Calculated properties

compound	symmetry	functional	result
Na3NiPd2O6	C2/m	HSE06 hybrid DFT	maximum absolute site-projected moment within Ni spheres 1.71 Bohr magnetons; maximum absolute site-projected moment within Pd spheres 0.31 Bohr magnetons
Na2Tl3OsO6	C2/m	HSE06 hybrid DFT	maximum absolute site-projected moment within Os spheres 0.44 Bohr magnetons
Ni3Mn2Ti(PO4)6	P1	HSE06 hybrid DFT	maximum absolute site-projected moment within Mn spheres 3.45 Bohr magnetons; maximum absolute site-projected moment within Ni spheres 1.79 Bohr magnetons; maximum absolute site-projected moment within O spheres 0.39 Bohr magnetons
MnScPaO6	P312	HSE06 hybrid DFT	maximum absolute site-projected moment within Mn spheres 2.64 Bohr magnetons
ZnPtTaO6	P4_2nm	HSE06 hybrid DFT	maximum absolute site-projected moment within Pt spheres 0.33 Bohr magnetons; maximum absolute site-projected moment within O spheres 0.14 Bohr magnetons
V4O5(AsO4)2	P1	HSE06 hybrid DFT	maximum absolute site-projected moment within V spheres 0.80 Bohr magnetons; maximum absolute site-projected moment within O spheres 0.12 Bohr magnetons
K3NpO2F5	I41/a	HSE06 hybrid DFT	maximum absolute site-projected moment within Np spheres 0.81 Bohr magnetons
Rb2KV2F7	I4/mmm	HSE06 hybrid DFT	maximum absolute site-projected moment within V spheres 2.27 Bohr magnetons
TlCaMnBr6	P-3	HSE06 hybrid DFT	maximum absolute site-projected moment within Mn spheres 4.47 Bohr magnetons
Li4ReO5	P-1	HSE06 hybrid DFT	maximum absolute site-projected moment within Re spheres 0.42 Bohr magnetons; maximum absolute site-projected moment within O spheres 0.10 Bohr magnetons
TlBiNiCl6	P312	HSE06 hybrid DFT	maximum absolute site-projected moment within Ni spheres 1.70 Bohr magnetons
Zn3Fe8GaO16	Pm	HSE06 hybrid DFT	maximum absolute site-projected moment within Fe spheres 4.04 Bohr magnetons; maximum absolute site-projected moment within O spheres 0.30 Bohr magnetons
KNaCo2Br8	P1	HSE06 hybrid DFT	maximum absolute site-projected moment within Co spheres 2.87 Bohr magnetons; maximum absolute site-projected moment within Br spheres 0.17 Bohr magnetons
LaNiRhSbAs	P4/nmm	HSE06 hybrid DFT	maximum absolute site-projected moment within Rh spheres 0.40 Bohr magnetons
Cs3FeBr5	I4/mcm	HSE06 hybrid DFT	maximum absolute site-projected moment within Fe spheres 3.54 Bohr magnetons
HgV2(P2O7)2	P-1	HSE06 hybrid DFT	maximum absolute site-projected moment within V spheres 1.54 Bohr magnetons